DFT results

With PET-OMat-S (machine-learned potential), we obtain for Ca3 Cu2 Fe1 O6 [C2/m, No. 12] a bulk modulus K of 112 GPa. Calculations on N4 Nb1 Ti2 Zr1 [Pmm2, No. 25] (in the HfZrTi2N4 lattice) with DFT-r2SCAN yield an electronic DOS in a window of about ±0.2 eV centered on the Fermi energy of 0.442 states/eV per atom.